Calculated properties

At the r2SCAN meta-GGA level, a neutral Ta vacancy in TaNi3 (space group Pm-3n) (32-atom cell) shows a mean outward shift of the defect site's first shell of neighbours of -0.102 Å and a largest shift of a host atom of 0.449 Å.